* La2AcGaN4 (Cmcm): r2SCAN shifted to the HSE06 gap n (E ∥ a, λ = 589 nm) 2.93, RI at 589 nm (along b) 3.04, refractive index along the c axis at 589 nm 2.77
* K2Cu3FeF12 (P-1): r2SCAN+U V/N 14.4 A^3/atom